Calculated properties

r2SCAN meta-GGA run on NiGa2 [Im-3m], (332) surface, no spin finished: surface formation energy = 1.18 J/m^2
DFT (PBEsol) run on LiPt2Be [Fm-3m, cubic], (2 1 0) slab finished: surface formation energy = 1.99 J/m^2
r2SCAN meta-GGA run on Ta4V3WSi16 [P222, orthorhombic], (1 1 1) slab finished: surface formation energy = 1.94 J/m^2
r²SCAN+rVV10 run on Er2RhSi2B [Fddd, orthorhombic], (1 3 4) slab finished: surface formation energy = 1.66 J/m^2
r2SCAN meta-GGA run on AgInZrF8 [C2/c, monoclinic], (1 0 0) slab finished: surface formation energy = 0.33 J/m^2
r²SCAN+rVV10 run on PdS2 [C2/c, monoclinic], (1 1 2) slab (remark: may be polar) finished: surface formation energy = 0.98 J/m^2
r2SCAN meta-GGA run on Nd8O9Se3 [P21/m, monoclinic], (2 2 -1) slab finished: surface formation energy = 0.71 J/m^2
r²SCAN+rVV10 run on Li4ZnGa2SnO8 [P43212, tetragonal], (0 0 1) slab finished: surface formation energy = 1.10 J/m^2
r²SCAN+rVV10 run on Na2AgAs [Pnma, orthorhombic], (0 1 0) slab finished: surface formation energy = 0.61 J/m^2
r2SCAN meta-GGA run on AlRhO3 [R3c, rhombohedral], (11-23) slab (remark: may be polar) finished: surface formation energy = 2.04 J/m^2
r²SCAN+rVV10 run on GaAl3N4 [Cm], (010) surface finished: surface formation energy = 2.57 J/m^2
r²SCAN+U run on Mn2CrSbO6 [P21, monoclinic], (1 0 -2) slab finished: surface formation energy = 1.11 J/m^2
r2SCAN meta-GGA run on Li3Hf2ZrIr3Si3 [P3m1], (0001) surface (remark: may be polar) finished: surface formation energy = 1.63 J/m^2
r2SCAN meta-GGA run on HfMoSi [Pnma, orthorhombic], (1 1 2) slab finished: surface formation energy = 2.45 J/m^2
r2SCAN meta-GGA run on Re3Co [R-3m, rhombohedral], (0001) slab finished: surface formation energy = 2.79 J/m^2
DFT-LDA run on CaHf7C4N4 [R3m, rhombohedral], (01-12) slab finished: surface formation energy = 1.73 J/m^2